## α-cristobalite SiO2(101) with 4.9 F per nm², etch step (*O)3SiF + CF4(g) → (*O)2SiF2 + *OCF3 (CF4 breaking the Si-O back bond), 1.63 nm² cell
r²SCAN+rVV10 results
vacuum-aligned HOMO level of the starting slab: -9.39 eV
pre-reaction lowest unoccupied energy level of the slab with respect to vacuum: -2.33 eV
out-of-plane dipole change per cell at the transition state (relative to the surface before reaction, positive outwards): 0.81 e Å

## OH-terminated amorphous HfO₂ (6.7 OH nm⁻²), inhibitor layer of 1,2-ethanedithiol (bound by ethanedithiol + OH* → C2H5S2* + H2O), supercell area 1.19 nm², surface density 0.8 molecules per nm²
r²SCAN+rVV10 results
remark: one patch of a glass that a learned potential made
HOMO level of the slab relative to vacuum: -5.45 eV
lowest unoccupied level of the slab relative to vacuum: -1.28 eV

## Si(100)-2×1 fully covered by H–Si–Si–OH dimers with the same orientation along the row, full inhibitor layer of aniline (bound by aniline → C6H6N* + H*, opening a bond of the surface), supercell area 1.18 nm², surface density 2.5 molecules per nm²
r²SCAN+rVV10 results
remark: this layer may not form
HOMO level of the slab relative to vacuum: -4.72 eV
lowest unoccupied level of the slab relative to vacuum: -3.12 eV

## β-Si₃N₄(0001) surface with 6.0 NH₂ groups and 6.0 NH groups per nm², etch step (*N)2(*NH)Zr(NH2) + HF(g) → (*N)2(*NH)ZrF + NH3(g) (HF replacing NH2; Zr in place of the reacting Si atom; the site also has a dative bond to *NH), supercell cross-section 1.50 nm²
r²SCAN+rVV10 results
vacuum-aligned HOMO level of the starting slab: -4.28 eV
pre-reaction lowest unoccupied energy level of the slab with respect to vacuum: -0.63 eV
position of the slab's highest occupied electronic level after the step and loss of any gaseous product (vacuum level set to zero): -4.55 eV
vacuum-referenced energy of the slab's lowest unoccupied state after reaction and desorption of any volatile product: -0.72 eV

## monolayer MoS₂ + 2.9 Cl/nm² adsorbed, 1.40 nm^2 surface supercell
r²SCAN+rVV10 results
remark: a rebuilt layer, which a real surface needn't reach; this coverage is unstable against its neighbours, or a lower structure was missed
slab VBM vs. vacuum: -6.21 eV
LUMO energy of the slab with respect to the vacuum level: -5.90 eV

## AlN(101̄0) with NH₂ and H coadsorbed on all surface Al and N sites, respectively (one per site), reaction N-AlEt2* + H → N-AlEt(CH2CH2)* + H2 (hydrogen abstraction by a radical; following N-H* + AlEt3 → N-AlEt2* + C2H6; the grafted Al is bonded to one N and one NH2 of the surface), slab area 0.93 nm² per cell
r²SCAN+rVV10 results
vacuum-referenced highest occupied level of the unreacted slab: -5.56 eV
lowest unoccupied energy level of the starting slab with respect to vacuum: -1.38 eV
surface-normal dipole of the simulation cell at the TS minus that of the surface before reaction (positive outwards): -0.18 e Å

## Ge(100)-(2×1), with one H on each dimer atom, etch step (*Ge)2(*GeH)GeF + HCl(g) → (*Ge)(*GeH)GeClF + *GeH (HCl breaking the Ge-Ge back bond), 1.28 nm² cell
r²SCAN+rVV10 results
remark: its k-points omit Γ, so the gap may be too wide
vacuum-aligned HOMO level of the starting slab: -5.22 eV
pre-reaction lowest unoccupied energy level of the slab with respect to vacuum: -3.83 eV

## H/4H-SiC(0001) at a coverage of one H on every surface Si site, etch step (*C)3SiH + H2O(g) → (*C)2SiH(OH) + *CH (H2O breaking the Si-C back bond), supercell cross-section 0.98 nm²
r²SCAN+rVV10 results
remark: on the hexagonally stacked one of this polytype's two terraces
vacuum-aligned HOMO level of the starting slab: -6.14 eV
pre-reaction lowest unoccupied energy level of the slab with respect to vacuum: -3.29 eV
out-of-plane dipole change per cell at the transition state (relative to the surface before reaction, positive outwards): 0.24 e Å

## non-crystalline Al₂O₃ bearing 7.2 fluorine atoms per nm², etch step *AlF2 + *O + HF(g) + HF(g) → *AlF2-F + *O-H + HF(g) (HF splitting its H-F bond over AlF2 and O, with a second HF as the proton's relay), initial bond lengths of the site's one Al: Al–F 1.65 and 1.72 Å, Al–O 1.79 and 1.82 Å, 1.11 nm² surface cell
r²SCAN+rVV10 results
remark: one patch of a glass that a learned potential made; one site of one small amorphous model; the product has a lower form; the surface is metastable, as it has a lower form
position of the slab's highest occupied electronic level after the step and loss of any gaseous product (vacuum level set to zero): -8.14 eV
vacuum-referenced energy of the slab's lowest unoccupied state after reaction and desorption of any volatile product: -4.06 eV
change in outward dipole moment per cell after the reaction step and removal of any gaseous product, relative to the surface before the step: -0.08 e Å

## (100) surface of Si₀.₅Ge₀.₅ in the 2×1 reconstruction with one H at each end of every dimer, etch step (*GeH)(*Si)2SiF + HF(g) + H2O(g) → (*GeH)(*Si)SiF2 + *SiH + H2O(g) (HF breaking the Si-Si back bond, with H2O as the proton's relay), silicon atom with starting bonds of 1.62 Å to fluorine, 2.35 and 2.36 Å to silicon and 2.46 Å to germanium, losing the 2.36 Å bond, 1.22 nm² simulation cell
r²SCAN+rVV10 results
remark: its k-points omit Γ, so the gap may be too wide; one random arrangement of the alloy
vacuum-aligned HOMO level of the starting slab: -5.23 eV
pre-reaction lowest unoccupied energy level of the slab with respect to vacuum: -3.62 eV
position of the slab's highest occupied electronic level after the step and loss of any gaseous product (vacuum level set to zero): -5.37 eV